We ran DFT-r2SCAN on an O atom (bonded to 2 In and 2 Zn; 3.11 Å from the defect) at interstitial H (charge -1; as a hydroxyl; nearest metals Zn at 2.4 Å, Zn at 2.4 Å, Zn at 2.6 Å, In at 2.9 Å and In at 3.0 Å) in amorphous In-Ga-Zn oxide (In:Ga:Zn = 2:1:2) (remark: such values missed their lab check; a learned potential made the glass; it may ionize in a larger cell; metals trap two of the electrons, and in HSE06 such forms are almost never as stable as charge +1; includes a lasting rearrangement of the glass; the sign means little, as η is near 1) and found that its quadrupole coupling C_Q of ¹⁷O is 3.06 MHz and its field-gradient asymmetry η is 0.96. When the coherent twin boundary with (111) as the twin plane in cubic Al1 Sb1 (space group F-43m, cubic) (rotation twin, 3% tensile strain normal to the plane, including the work done against that constant stress, repeat distance 36 Å) is calculated with TASK on r²SCAN geometries (remark: not checked against measurements; a shift away from the gap comes only from the repetition), the calculated band gap narrowing is -0.016 eV, the valence band edge relative to the perfect crystal's is 0.010 eV and the conduction band edge relative to the perfect crystal's is 0.026 eV. We ran DFT-PBEsol on the bcc Mo Σ9 (114)[1-10] symmetrical tilt grain boundary containing O (GB solute coverage = 1.19 atoms nm⁻²) (remark: the same calculation in r2SCAN missed its lab check) and found that its segregation energy from its most stable site in bulk Mo (negative if bound) (most stable site) is -2.35 eV. When the reaction 3 RhH(PF3)4(g) + 4 SiH4(g) → Rh3Si4(s) + 12 PF3(g) + 19/2 H2(g) is calculated with optB88-vdW//rev-vdW-DF2 (remark: this method missed its lab check, putting depositions too far uphill), the electronic reaction energy is 0.50 eV, the reaction free energy with each gas at 1 bar (200 °C) is -9.99 eV, the reaction free energy with each gas at 1 bar (300 °C) is -11.95 eV and the reaction free energy with each gas at 1 bar (400 °C) is -13.91 eV. We ran ωB97M-V/SMD//B3LYP-D4 on the first intermediate in the aqueous cleavage of the Ga-P bond of GaCl2(H2O)-PH2 (a cluster model of GaP) by HBr (3 further explicit waters, etchant at 1 mol/L, its parts already together, a path on which the metal first binds the new group; at this point: with the bond whole and no new group other than water on the metal) and found that its Ga-P Wiberg bond order (bond to the leaving group) is 0.71, its intrinsic atomic orbital charge on the central Ga is 0.90 e and its intrinsic atomic orbital charge on the leaving P is 0.32 e. When the reaction Ti(N(CH3)2)2(NH)Cl* → Ti(N(CH3)2)2Cl* + NH* on N/Ti-terminated TiN(100) is calculated with optB88-vdW//rev-vdW-DF2 (remark: the same calculation in rev-vdW-DF2 missed its lab check), the activation barrier from the adsorbed reactant is 2.69 eV. When interstitial H next to interstitial H in monoclinic HfO2 (space group P21/c) (charge +1, spin 1/2, about C1 symmetry, nucleus: Hf with 7 O at 2.05 to 2.24 Å, 3.33 Å from the atom with the most spin) is calculated with DFT-HSE06 (remark: hardly checked against measurements for such a metal; this charge is never the stable one; the orbital term is left out, and may be large; the isotropic part lacks core polarization), the isotropic ¹⁷⁷Hf hyperfine coupling a is 16.6 MHz and the axial ¹⁷⁷Hf hyperfine coupling b (A∥ = a + 2b) is -0.84 MHz. We ran a collision-limit estimate on ωB97M(2)//PBE0-D3(BJ) on the gas-phase reaction [V(SMe)4]2 → 2 V(SMe)4 (remark: not checked against measurements; a ground state's spin is unsure) and found that its log10 of an upper bound on the high-pressure rate constant in s⁻¹ (200 °C) is 5.3, its log10 of an upper bound on the high-pressure rate constant in s⁻¹ (300 °C) is 7.8 and its log10 of an upper bound on the high-pressure rate constant in s⁻¹ (400 °C) is 9.4. We ran harmonic transition-state theory on RPBE//rev-vdW-DF2 on the reaction H2O* → OH* + H* on Ru(10-15) precovered with 13.3 O per nm² (1.35 nm² cell) (remark: the barrier may be too high, as the path starts above the reactants' lowest state; the layer rearranges into a higher form than its reference, and a lower one may exist; the search may have missed a lower arrangement of the layer) and found that its log10 of the reaction probability per collision from the gas (300 °C, if the layer doesn't block it) is -18.3. We ran optB88-vdW//r²SCAN+rVV10 on the reaction O-[C4H12NSi]* + Mo(NtBu)2(NMe2)2 → O-Mo(NtBu)2(NMe2)* + [C4H12NSi]NMe2 (Mo(NtBu)2(NMe2)2 = bis(tert-butylimido)bis(dimethylamido)molybdenum) at a full inhibitor layer of bis(dimethylamino)dimethylsilane (bound by SiMe2(NMe2)2 + H* → SiC4H12N* + C2H7N; 2.1 per nm²), less one molecule per cell, on amorphous SiO2 with 4.1 OH per nm² (1.45 nm² cell) (remark: not checked against measurements; one patch of a glass that a learned potential made; the reference layer relaxed to a lower form; the slab has a lower form) and found that its transition-state energy (relative to the separated reactants) is 0.37 eV, its activation barrier (from the adsorbed state) is 1.64 eV, its reaction energy (from the separated reactants to the adsorbed products) is -0.76 eV and its reaction energy (from the separated reactants to the separated products) is 0.41 eV. When the reaction SnH4(g) → SnH3* + H* (dissociative adsorption) at the two atoms of one dimer (bare Ge and bare Ge) on clean Si(001)-2×1 (2.36 nm² cell) is calculated with RPBE//r²SCAN+rVV10 (remark: r2SCAN+rVV10 missed its lab check on barriers), the activation barrier (from the adsorbed state) is 0.23 eV, the transition-state energy (relative to the separated reactants) is 0.13 eV and the reverse barrier is 1.36 eV. When AlEt3 adsorbed on bare Cu2O(111) (non-dissociative adsorption, θ = 0.81 nm⁻²) is calculated with HSE06-D3//r²SCAN+rVV10 (remark: not checked against measurements; distant slab atoms move, so it may depend on the cell's size; counts from the monomer, though the vapour can be largely dimers; the surface is metastable, as it has a lower form; at best metastable, as a reacted form is lower in r2SCAN+rVV10), the adsorption energy (negative if bound) is -3.35 eV. When anatase TiO2 with 2 La for Ti and 1 O vacancy in 24 formula units (lowest arrangement found, stress-free, space group Pmm2, the ideal anatase cell's axes a ≤ b) is calculated with r²SCAN+rVV10 (remark: not checked against measurements; the anatase cell is partly reconstructed; its symmetry isn't settled), the lattice constant a is 3.749 Å, the lattice constant b is 3.802 Å, the lattice constant c is 9.785 Å and the volume per formula unit is 34.87 Å³. When a free pair of neutral rhenium and platinum atoms (energies in the center-of-mass system, collision at zero impact parameter, lowest state found) is calculated with scalar-relativistic Hartree-Fock (remark: not checked against measurements), the distance of closest approach (at 1000 eV) is 0.773 Å and the distance of closest approach (at 3000 eV) is 0.586 Å. When the elementary step SiH2* → SiH* + H* at the Co/Si-terminated (100) surface of CoSi is calculated with harmonic transition-state theory on optB88-vdW//rev-vdW-DF2 (remark: the same calculation in rev-vdW-DF2 missed its lab check on barriers), the log10 of the forward rate constant in s⁻¹ (200 °C) is 11.4, the log10 of the forward rate constant in s⁻¹ (300 °C) is 11.8, the log10 of the forward rate constant in s⁻¹ (400 °C) is 12.0 and the log10 of the backward rate constant in s⁻¹ (300 °C, per site at unit coverages) is 13.1. When the surface reaction CH2CH(C)O_ads → CHCH(C)O_ads + H_ads on single-crystal Rh(211) is calculated with rev-vdW-DF2 (remark: not checked against measurements), the reaction energy (each species adsorbed separately) is 0.21 eV.